Computed values

HSE06 on r²SCAN geometries predicts that an In atom (bonded to 5 O; 2.96 Å from the defect) at an O vacancy holding one H (charge +1; as H on metal; the missing O was bonded to 1 In, 1 Ga and 1 Zn; nearest metals Zn at 1.9 Å, In at 2.2 Å, In at 3.0 Å, Zn at 3.1 Å and Zn at 3.1 Å) in amorphous InGaZnO_x (In/Ga/Zn molar ratio 2/1/3) (remark: such values missed their lab check, which had only other elements; a learned potential made the glass; includes a lasting rearrangement of the glass) has a ¹¹⁵In quadrupolar coupling constant C_Q of 256 MHz.
r²SCAN on r²SCAN+rVV10 geometries predicts that a surface Zn atom (bonded to H and 3 O; 1.2 Å below the adsorbate-free surface's top heavy atom) beside reacted trisilylamine (split into H8NSi3 (on O and Zn) and H (on Zn)) on hydroxylated wurtzite ZnO(0001), with 5.6 bridging OH per nm² (coverage 0.92 per nm²) (remark: the slab has an unscreened polarization field; other products may be lower) has a Zn Bader charge (ground state) of 1.10 e and a Bader charge on Zn in the core-hole state, including the charge of the hole of 1.69 e.